* bare Cu(110), ordered monolayer of the thiol C6H6S (R-SH → RS* + ½ H2, R = phenyl), 3.19 molecules per nm², 2 per cell: rev-vdW-DF2 (remark: this kind of calculation missed its lab check; without the metal adatoms that real thiolates bind; such changes were mostly too negative; a thicker slab binds a little more weakly; a ring has leant over, and binds through its carbons) WF shift vs. uncoated substrate -0.57 eV
* bare AlN(10-10), ordered monolayer of the amine C6H7N (R-NH2 → RNH2*, R = phenyl), 2.59 molecules per nm², 2 per cell: r²SCAN+rVV10 on rev-vdW-DF2 geometries (remark: this kind of calculation missed its lab check; such changes were mostly too negative; protons moved, so the layer isn't quite the equation's product) work function shift ΔΦ on coating (vacuum-level step, excluding band bending) -0.82 eV
* unmodified iridium (111), ordered monolayer of the carboxylic acid C12H24O2 (R-COOH → RCOO* + ½ H2, R = undecyl), 3.93 × 10¹⁴ molecules/cm², 1 per cell: rev-vdW-DF2 (remark: this kind of calculation missed its lab check; such changes were mostly too negative) WF shift vs. uncoated substrate -1.89 eV
* bare rutile SnO2(110), ordered monolayer of the thiol C6H6S (R-SH → RS* + H*, R = phenyl, H* on a surface anion), 4.66 molecules per nm², 2 per cell: r²SCAN+rVV10 on rev-vdW-DF2 geometries (remark: this kind of calculation missed its lab check; sensitive to the slab's thickness; such changes were mostly too negative; may be far off, as the layer closes the slab's gap) work function shift ΔΦ on coating (vacuum-level step, excluding band bending) -2.16 eV
* bare anatase TiO2(101), ordered monolayer of the thiol C11H25NS (R-SH → RS* + H*, R = 11-aminoundecyl, H* on a surface anion), 2.58 molecules per nm², 1 per cell: r²SCAN+rVV10 on rev-vdW-DF2 geometries (remark: this kind of calculation missed its lab check; such changes were mostly too negative; protons moved, so the layer isn't quite the equation's product) work function shift ΔΦ on coating (vacuum-level step, excluding band bending) -1.10 eV
* unmodified tantalum (110), ordered monolayer of the phosphonic acid C6H6F9O3P (R-PO(OH)2 → RPO3H* + ½ H2, R = 1H,1H,2H,2H-perfluorohexyl), 2.61 × 10¹⁴ molecules/cm², 1 per cell: rev-vdW-DF2 (remark: this kind of calculation missed its lab check; such changes were mostly too negative) WF shift vs. uncoated substrate -0.92 eV
* bare (10-10)-oriented GaN surface, ordered monolayer of the amine C12H27N (R-NH2 → RNH2*, R = dodecyl), 2.43 × 10¹⁴ molecules/cm², 2 per cell: rev-vdW-DF2 (remark: this kind of calculation missed its lab check; such changes were mostly too negative; protons moved, so the layer isn't quite the equation's product) work function shift ΔΦ on coating (vacuum-level step, excluding band bending) -0.89 eV
* clean hexagonal La₂O₃(0001), ordered monolayer of the amine C12H27N (R-NH2 → RNH2*, R = dodecyl), 2.99 × 10¹⁴ molecules/cm², 2 per cell: rev-vdW-DF2 (remark: this kind of calculation missed its lab check; such changes were mostly too negative) work function shift ΔΦ on coating (vacuum-level step, excluding band bending) -1.14 eV
* bare Au(111), ordered monolayer of the phosphonic acid C6H7O3P (R-PO(OH)2 → RPO3* + H2, R = phenyl), 3.43 molecules per nm², 1 per cell: r²SCAN+rVV10 on rev-vdW-DF2 geometries (remark: this kind of calculation missed its lab check; such changes were mostly too negative; without the herringbone reconstruction) WF shift vs. uncoated substrate -0.03 eV
* bare (110)-oriented NiAl surface, ordered monolayer of the phosphonic acid C12H24F3O3P (R-PO(OH)2 → RPO3H* + ½ H2, R = 12,12,12-trifluorododecyl), 3.46 × 10¹⁴ molecules/cm², 2 per cell: r²SCAN+rVV10 on rev-vdW-DF2 geometries (remark: this kind of calculation missed its lab check; such changes were mostly too negative) WF shift vs. uncoated substrate -0.64 eV
* unmodified platinum (111), ordered monolayer of the carboxylic acid C13H23F3O2 (R-COOH → RCOO* + ½ H2, R = 12,12,12-trifluorododecyl), 5 × 10¹⁴ molecules/cm², 1 per cell: r²SCAN+rVV10 on rev-vdW-DF2 geometries (remark: this kind of calculation missed its lab check; such changes were mostly too negative) WF shift vs. uncoated substrate -0.33 eV